Computed values

1. calcium interstitial in amorphous SiOCN with 11% hydrogen, charge state +2, E<sub>F</sub> at midgap, averaged over the lowest-energy site of each cell: r2SCAN (remark: not checked against measurements; the glass is a bond-switching model) solution energy (against bulk Ca) -1.28 eV, solution energy (against a free Ca atom) -3.39 eV
2. TiSi (space group Pnma, no. 62), calcium dopant on a silicon site (CaSi): optB86b-vdW on r²SCAN geometries (remark: not checked against measurements) solution energy (against bulk Ca and bulk Si) 4.76 eV